At the Stillinger-Weber (force field) level, tetragonal ordered Cd<sub>0.2</sub>Hg<sub>0.8</sub>S<sub>0.8</sub>Te<sub>0.2</sub> (#119) shows a mean atomic volume of 26.6 Å³ per atom.
At the vdW-DF3-opt2 level, A15 SnTa<sub>3</sub> shows an E<sub>f</sub> of -0.03 eV/atom.